Simulation summary

formula & space group & case & functional & remark & result \\
\hline
tetragonal Sc$_{3}$PdGa$_{2}$ & P4/mmm & - & r2SCAN+D3(BJ) & - & mean atomic volume 18.0 Å³/atom \\
orthorhombic Ga$_{5}$N$_{3}$SeS$_{2}$ & Pmm2 & - & GGA-PBEsol & - & mean atomic volume 15.3 Å³/atom \\
(100) CrB-type ZrSi surface & - & 5.6 Å thick layer & r²SCAN & - & vacuum work function 3.91 eV \\
tetragonal Ni$_{3}$AgCu$_{2}$Sn$_{2}$ & P$\bar{4}$m2 & neutral Ag-on-Cu antisite defect, 32-atom host supercell & r²SCAN & - & DOS within ~0.4 eV of E$_{F}$ 0.494 states/eV per atom \\
tetragonal NaAg$_{2}$AsO$_{4}$ & I$\bar{4}$2m & - & r2SCAN+D3(BJ)-ATM & - & conduction-band effective mass 0.33 m₀ \\
trigonal Cs$_{2}$PtF$_{6}$ & P$\bar{3}$m1 & substitutional Sr impurity at the Cs site, 25% Sr-doped & PBE0 & doubtful & theoretical largest energy gap near the Fermi level 3.946 eV \\
chalcopyrite CuBS$_{2}$ & - & substitutional As impurity at the Cu site, 1 out of 10 & r²SCAN & doubtful: the result may have an error that comes from the set-up or the analysis & mean dopant-site bond length (CN = 4) 2.436 Å \\
rhombohedral ordered Zr$_{0.25}$Ti$_{0.75}$Te$_{2}$ & R$\bar{3}$m & atomically thin sheet, 3 monolayers & HSE06+D3(BJ) & - & vacuum work function 4.87 eV \\
monoclinic ordered WS$_{1.4}$Se$_{0.6}$ & Cm & atomically thin sheet, layer count 1 & HSE06+D3(BJ) & doubtful & ionization potential (IP) 5.80 eV \\
Ba4Ca2SnGeTe8 & C2/m & - & GGA-PBEsol & - & conduction-band effective mass 0.40 m₀ \\
chalcopyrite MgSiP$_{2}$ & I$\bar{4}$2d & substitutional Ta impurity at the Mg site, 1 out of 10 & mBJ & - & net magnetic moment of the simulation cell (spin only) 1 Bohr magnetons; largest on-site spin moment 0.526 Bohr magnetons \\
triclinic ordered Sr$_{2}$Si$_{0.75}$Ge$_{0.25}$O$_{4}$ & P1 & - & r²SCAN & - & excess enthalpy over a mechanical mixture of P21/c Sr$_{2}$SiO$_{4}$ and P21/c Sr$_{2}$GeO$_{4}$ 3.022 meV per atom \\
tetragonal La$_{4}$PS$_{3}$ & I4/mmm & - & GGA-PBEsol & - & elastic stiffness constant C$_{33}$ 211.5 GPa; elastic stiffness constant C$_{44}$ 27.42 GPa; largest normal-mode wavenumber at the simulation cell's Brillouin-zone center 264.1 cm-1; Poisson's ratio (Hill) 0.274; speed of sound (longitudinal, polycrystalline) 5.130 km/s; transverse wave speed c$_{T}$ in a polycrystalline solid 2.863 km/s \\
rutile VO2 & P42/mnm & (110) surface, 9.6 Å film & r²SCAN & - & DOS within ~0.2 eV of E$_{F}$ 0.360 states/eV per atom; spin polarisation in the vicinity of the Fermi level 100 %; largest on-site spin moment 1.383 Bohr magnetons \\
(110) cubic V$_{2}$MoFe surface & Fm$\bar{3}$m & 6.2 Å thick layer & HSE & - & theoretical E$_{g}$ 0.00 eV \\
(001) monoclinic ordered InGa$_{0.5}$Al$_{0.5}$Se$_{3}$ surface & C2/c & 7.9 Å thick layer & GGA-PBEsol & - & γ$_{surf}$ 0.42 J/m² \\
trigonal ordered NbTe$_{1.75}$S$_{0.25}$ & P3m1 & - & LAK & doubtful: it includes the strain energy of another functional's geometry & excess enthalpy over a mechanical mixture of P$\bar{3}$m1 NbTe$_{2}$ and P$\bar{3}$m1 NbS$_{2}$ 35.87 meV per atom \\
tetragonal Ni$_{7}$PtSi$_{4}$ & I$\bar{4}$2m & - & PET-OMat-S (machine-learned potential) & - & Debye temperature from elastic constants 357.1 K \\
trigonal TiSnS$_{4}$ & P3m1 & neutral Ti vacancy (site 2 of 2), 36-atom host supercell & r2SCAN0 & - & theoretical largest energy gap near the Fermi level 2.259 eV; theoretical E$_{gap}$ (HOMO-LUMO) 2.259 eV \\
tetragonal Ga$_{3}$Bi & P4mm & substitutional In impurity at the Bi site, 1 out of 8 & HISS & - & DOS within ~0.4 eV of E$_{F}$ 0.343 states/eV per atom \\
Ga4Te2SeS & - & neutral Ga vacancy (site 5 of 8) in a sheet, 32-atom cell & r²SCAN & doubtful & ionization potential (IP) 5.48 eV \\
Hf3MnIr2 & P4/mmm & neutral B interstitial, 24-atom cell, from the pure elements & DFT-LDA & doubtful: it includes the strain energy of another functional's geometry & defect formation energy -0.29 eV \\
monoclinic Cd$_{2}$ZnS$_{3}$ & Cm & substitutional Se impurity at the S site (site 5 of 6), 1 out of 18 & GGA-PBEsol & - & theoretical largest energy gap near the Fermi level 1.226 eV; theoretical E$_{gap}$ (HOMO-LUMO) 1.226 eV \\
FeIr$_{2}$Rh & - & (100)-oriented film, thickness ≈ 8 Å, indexed as {110} in the underlying tetragonal cell & GGA-PBEsol & - & DOS within ~0.2 eV of E$_{F}$ 1.226 states/eV per atom; spin polarisation in the vicinity of the Fermi level -1.64 %; largest on-site spin moment 2.952 Bohr magnetons \\
tetragonal ordered LaTa$_{2}$Si$_{1.5}$Ge$_{0.5}$C & I4mm & - & r²SCAN & - & formation energy from the elements -0.67 eV atom⁻¹ \\
SrGaP & Pnma & (110) surface, 7.7 Å film & HISS+SOC & - & ionization potential (IP) 3.26 eV \\
(10$\bar{1}$1) trigonal Mg$_{6}$PtAg$_{2}$ surface & P$\bar{3}$m1 & 14.7 Å thick layer & GGA-PBEsol & - & vacuum work function 3.42 eV \\
Ti2TaNbC4 & P4mm & - & GGA-PBEsol & without LO-TO splitting & highest Γ-point phonon frequency 671 cm-1 \\
BaCa & P4/nmm & - & HSE & doubtful: it includes the strain energy of another functional's geometry & formation energy from the elements 0.01 eV atom⁻¹ \\
orthorhombic ordered In$_{0.5}$Ga$_{0.5}$P$_{0.25}$Sb$_{0.75}$ & Amm2 & substitutional Ge impurity at the Ga site (next to 4 Sb), 1 out of 8 & HSE & - & theoretical E$_{gap}$ (HOMO-LUMO) 0.000 eV \\
monoclinic WNiRu$_{3}$ & Cm & - & PET-OMat-S (machine-learned potential) & - & transverse wave speed c$_{T}$ in a polycrystalline solid 3.085 km/s; Debye temperature from elastic constants 428.5 K \\
InAl3P3As & Pm & - & HSE12 & - & reciprocal of the direction-averaged inverse hole effective mass 0.394 m₀ \\